DFT results

crystal  space group  system  method  surface energy [J/m²]
α-NiS  P63/mmc  (11-20) surface, 6.8 Å film  PET-OMAD-S (machine-learned potential)  0.41